hydrogen interstitial close to the amorphous Hf0.5Zr0.5O2/amorphous SiO2 interface, site in a-Hf0.5Zr0.5O2 at 4.5 Å from interface no. 1, bound to 1 O in the +2 state and to 1 Hf plus 1 Zr in the -2 state
functional: HSE
remark: one site in one model; a metastable level; the H stays a proton, with its electrons on the stack's own atoms; its depth differs with its charge; this method missed its lab check; includes rebonding
vertical level above valence band of amorphous Hf0.5Zr0.5O2 (charge -1 to 0): 0.14 eV
relaxation energy after the vertical transition (charge -1 to 0): 2.45 eV
mass-weighted displacement ΔQ between the charge states (0/-1): 8.6 amu^½ Å